Simulation summary

Al-doped m-HfO2 (P21/c), 12.5 cat% Al, with 3.12% compensating O vacancies, epitaxially strained to the (001) plane of the polar phase at 0% biaxial strain, in its own lowest-energy orientation, single Hf28Al4O62 SQS by LDA (remark: not checked against measurements) -> ⟨ε^S⟩, static relative permittivity 17.3, static permittivity normal to the film at fixed strain, with its long axis along the film's normal and its twofold axis in the film's plane 14.4, tr(ε_∞)/3 4.83, lowest eigenvalue of the clamped static dielectric tensor 14.3, intermediate principal static dielectric constant (strain-clamped) 18.1, largest principal static relative permittivity ε^S 19.5
isolated slab with 4 metal-atom layers built from bulk ferroelectric Pca21 HfO2 in the (110) orientation, polar c axis, bare surfaces by HSE06 on r2SCAN+rVV10 geometries (remark: not checked against measurements; the k-mesh can miss a band edge) -> electron affinity measured from the bulk E_C to the mean of the two surface vacuum levels 0.76 eV
non-crystalline InGaZnO4 formed by cooling at 270 kelvin per picosecond, Zn atom (bonded to 4 O and 1 H; to 4 O without the defect; 1.72 Å from the defect) at an O vacancy holding two H (charge +2; as one H on metal and a hydroxyl; the missing O was bonded to 3 Zn; nearest metals Zn at 1.8 Å, Zn at 2.2 Å, Zn at 2.5 Å, Zn at 3.2 Å and In at 3.7 Å) by HSE06 on r2SCAN geometries (remark: such values missed their lab check; a learned potential made the glass) -> C_Q(⁶⁷Zn) 13.0 MHz
CuAu-I ordered In0.5Ga0.5As (P-4m2), Pt substitutional on Ga, spin-polarized, total moment 1 μB at charge state 0 and 0 μB at charge state -1 by HSE06 (remark: such energies were too low in their lab check) -> vertical photoionisation energy for electron release from charge state -1 0.30 eV, E_em for hole capture at q = -1 (vertical, if radiative) 0.33 eV
gas-phase reaction Rh(MeCp)(chd) → Rh(chd) + MeCp, chd: 1,3-cyclohexadiene by PBE0-D3(BJ) (remark: not checked against measurements; a structure keeps a stray imaginary mode) -> enthalpy of reaction at 298 K 432.2 kJ/mol, Δ_rS(298 K, 1 bar) 222 J/(mol K)
unmodified molybdenum (110), ordered monolayer of the phosphonic acid C4H11O3P (R-PO(OH)2 → RPO3H* + ½ H2, R = butyl), 4.09 × 10¹⁴ molecules/cm², 2 per cell by r2SCAN+rVV10 on rev-vdW-DF2 geometries (remark: not checked against measurements) -> average reaction energy per adsorbate (uncoated surface and gas as reference, negative = favourable) -3.20 eV, bare-surface work function Φ_0 4.77 eV
B2 NiAl, Pd substitutional on Ni by RPBE (remark: not checked against measurements) -> diagonal component of the isotropic elastic dipole tensor, P_11 = P_22 = P_33 (positive for lattice expansion) 5.0 eV
a shorted capacitor of wurtzite Al0.67Sc0.33N (0001) between Ir-ended IrAl(001) electrodes, 8 cation planes thick, ordered alloy with zigzag chains of the rarer cation, CsCl-type IrAl strained to fit the film, abrupt single-domain model by PBEsol on r2SCAN+rVV10 geometries (remark: not checked against measurements; the electrode is strained by up to 5.7%) -> E_z in the film (+z along the out-of-plane polarization) -2.3 MV/cm
isolated neutral Sc–Rb atom pair, spin-polarized (unrestricted), lowest state found by scalar-relativistic PBE0 (remark: unlike r2SCAN's) -> number of spin-up minus spin-down electrons with the atoms 0.9 Å apart 2, number of spin-up minus spin-down electrons with the atoms 1.1 Å apart 4, number of spin-up minus spin-down electrons with the atoms 1.2 Å apart 2
the reaction IrCl(CO)2* → IrCl(CO)* + CO* on Ir(111) precovered with 3.9 CO per nm², 1.03 nm² cell by RPBE//rev-vdW-DF2 (remark: the barrier may be too high, as the path starts above the reactants' lowest state) -> forward activation barrier from the adsorbed reactant 0.62 eV, reverse barrier height, E_b,rev, from products at infinite separation on the surface 0.80 eV, transition-state destabilisation relative to the clean surface, both energies referenced to the gas (positive = less stable) 0.76 eV
gas-phase dissociative ionization e⁻ + SiH(OEt)3 → Si(OEt)3⁺ + H + 2 e⁻ by ωB97M-V//ωB97X-D3(BJ) (remark: not checked against measurements) -> thermochemical threshold E_th(0 K) 9.86 eV
MgCl2(10-14), reaction Mg(N2H4)2* + 2 Cl* → Mg vacancy + MgCl2(N2H4)2(g) at a top Mg atom (originally bonded to 5 Cl), cell area 1.56 nm² by HSE06-D3(BJ)//r2SCAN+rVV10 (remark: not checked against measurements) -> desorption energy of the etching product 3.49 eV
Ti2N (P42/mnm), Ni migration by the interstitial mechanism by HSE06 on r2SCAN geometries (remark: not checked against measurements; a hybrid on so coarse a k-mesh is unreliable in a metal) -> migration barrier E_m (∥ [001]) 0.55 eV
the reaction CH3NH* → CH3* + NH* on Al/Sc-terminated Al3Sc(111) by RPBE//rev-vdW-DF2 -> forward activation barrier from the adsorbed reactant 1.42 eV
1,2,4-triazole adsorbed on Ru(0001), with a full layer of H in fcc hollows, coverage 0.99 × 10¹⁴ cm⁻², molecular state by rev-vdW-DF2 -> shortest N-Ru bond length between adsorbate and surface 2.38 Å
amorphous SiO2 surface with 4.1 OH groups per nm², band of the C-H stretch of CH3 bonded to N (one mode per cell) at the reacting site after the step O-H* + SiMe3(NMe2) → O-SiMe2(NMe2)* + CH4, simulation cell of 1.5 nm² by rev-vdW-DF2 (remark: not checked against measurements; one small patch, and a learned potential made the glass; the product may have lower forms) -> I_IR per cell (E ⊥ surface) 1.2 km/mol